Calculated properties

When the hafnium-chlorine pair (HfZr–ClO) in monoclinic ZrO2 (charge 0, spin 1/2, on the O site with 3 Zr at a mean 2.09 Å, about C1 symmetry, nucleus: Cl with 1 Hf at 2.42 Å, 2 Zr at 2.44 to 2.59 Å and 3 O at 2.65 to 2.70 Å, part of the defect, 2.44 Å from the atom with the most spin) is calculated with HSE06 (remark: the isotropic part lacks core polarization; in a test radical the isotropic part was over 25% off the all-electron value), the principal ³⁵Cl hyperfine value (smallest in size) is -2.09 MHz, the principal ³⁵Cl hyperfine value (middle in size) is -2.93 MHz and the principal ³⁵Cl hyperfine value (largest in size) is -3.62 MHz.